DFT results

formula & space group & functional & result \\
\hline
KMgAlP$_{2}$ & #10 & HSE & ΔE$_{f}$ -0.76 eV atom⁻¹ \\
Sc$_{6}$O$_{5}$ & #12 & GGA-PBEsol & cell volume per atom 11.8 Å³/atom \\